Computed values

| Compound | Case | Method | Remark | Result |
|---|---|---|---|---|
| Si(100)-(2×1)-H phase with all dimers doubly occupied as H–Si–Si–H | band of the rock of CH3 bonded to N (mixed with the rock of CH3 bonded to C; the lower in wavenumber of 2 such; 5 modes per cell) at the reacting site after the step Si-H* + Hf(NEtMe)4 → Si-Hf(NEtMe)3* + HNEtMe, lateral cell size 1.2 nm² | PBEsol | not checked against measurements; the product may have lower forms | infrared intensity per cell for polarization perpendicular to the surface 5.0 km/mol |
| amorphous SiO2 with 4.1 OH/nm² | band of the O-C stretch of CH3 bonded to O (mixed with the bend of OH bonded to Si; skeletal bend at Si bonded to C and three O; 2 modes per cell) at the reacting site after the step O-H* + Si(nPr)(OMe)3 → O-Si(nPr)(OMe)2* + MeOH, lateral cell size 1.5 nm² | rev-vdW-DF2 | not checked against measurements; one small patch, and a learned potential made the glass; the product may have lower forms | infrared intensity per cell for polarization perpendicular to the surface 66 km/mol |
| aminated monoclinic HfO2(001), with 3.8 bridging NH2 and 3.8 bridging OH per nm² | band of the bend of OH bonded to two Hf (the lower in wavenumber of 2 such; 4 modes per cell), lateral cell size 1.1 nm² | PBEsol | not checked against measurements | infrared intensity per cell for polarization perpendicular to the surface 52 km/mol |
| adsorbate-free α-Al2O3(0001) | band of the rock of CH3 bonded to N (mixed with the antisymmetric deformation of CH3 bonded to N; the highest in wavenumber of 3 such; one mode per cell) at the reacting site after the step SiMe3(NMe2) → SiMe3* + NMe2*, lateral cell size 1.4 nm² | PBEsol | not checked against measurements; the product may have lower forms; rough, from few k-points | per-cell infrared absorption intensity summed over x and y in the surface plane 12 km/mol |
| β-Si3N4(0001) covered with NH2 (6.0 nm⁻²) and NH (6.0 nm⁻²) | band of the C-C stretch of CH bonded to two C and Hf (mixed with the bend of CH bonded to two C and Hf; C-C stretch of CH3 bonded to C; the 3rd highest in wavenumber of 3 such; one mode per cell) at the reacting site after the step N-H* + Hf(MeCp)2Me(OMe) → N-Hf(MeCp)2(OMe)* + CH4, lateral cell size 1.5 nm² | rev-vdW-DF2 | not checked against measurements; the product may have lower forms | infrared intensity per cell for polarization perpendicular to the surface 0.0 km/mol |
| (OH + H)/Ge(100)-(2×1) with one pair on every dimer and all pairs oriented alike along the row | band of the Ge-O stretch of O bonded to Ge and Hf (mixed with the Hf-O stretch of O bonded to Ge and Hf; one mode per cell) at the reacting site after the step O-H* + Hf(NEtMe)4 → O-Hf(NEtMe)3* + HNEtMe, lateral cell size 1.3 nm² | r2SCAN+rVV10 | not checked against measurements; this method's intensities are noisy on Si and Ge, and weak ones by twofold or more; the product may have lower forms | infrared intensity per cell for polarization perpendicular to the surface 200 km/mol |
| AlN(10-10) slab with a single H adsorbed on every top-layer N and a single NH2 on every top-layer Al | band of the N-H stretch of hydrogen-bonded NH bonded to three Al (one mode per cell) at the reacting site after the step N-H* + HfCl4 → N-HfCl3* + HCl, lateral cell size 0.9 nm² | rev-vdW-DF2 | not checked against measurements; the product may have lower forms | infrared intensity per cell for polarization perpendicular to the surface 35 km/mol |
| clean Mo(110) | band of the symmetric C-H stretch of CH3 bonded to C (one mode per cell) at the reacting site after the step EtSH → SEt* + H* (EtSH dissociates at a bond to H), lateral cell size 1.1 nm² | r2SCAN+rVV10 | not checked against measurements; the product may have lower forms | infrared intensity per cell for polarization perpendicular to the surface 0.2 km/mol |
| hydroxylated monoclinic ZrO2(-111) slab carrying 4.5 bridging OH groups per square nanometer | band of the bend of OH bonded to two Zr (the 4th highest in wavenumber of 4 such; one mode per cell) at the reacting site after the step O-H* + MoO2Cl2 → O-MoO2Cl* + HCl, lateral cell size 1.3 nm² | PBEsol | not checked against measurements; the product may have lower forms | infrared intensity per cell for polarization perpendicular to the surface 17 km/mol |
| clean Cu(111) | band of the C-H stretch of CH bonded to two C and Cu (one mode per cell) at the reacting site after the step aniline → NHPh* + H* (aniline dissociates at a bond to H), lateral cell size 0.9 nm² | rev-vdW-DF2 | not checked against measurements; the product may have lower forms | infrared intensity per cell for polarization perpendicular to the surface 0.3 km/mol |
| clean Ru(0001) | band of the antisymmetric deformation of CH3 bonded to N (the lower in wavenumber of 2 such; 2 modes per cell) at the reacting site before the step NMe2* + H* → HNMe2 (earlier: HNMe2 dissociates at a bond to H), lateral cell size 1.0 nm² | PBEsol | not checked against measurements | infrared intensity per cell for polarization perpendicular to the surface 0.1 km/mol |
| bixbyite In2O3(111) hydroxylated to 3.4 bridging OH groups per nm² | band of the Mo-Cl stretch of Cl bonded to Mo (mixed with the skeletal bend at Mo bonded to Cl and three O; one mode per cell) at the reacting site after the step O-H* + MoO2Cl2 → O-MoO2Cl* + HCl, lateral cell size 1.8 nm² | r2SCAN+rVV10 | not checked against measurements; the product may have lower forms | infrared intensity per cell for polarization perpendicular to the surface 68 km/mol |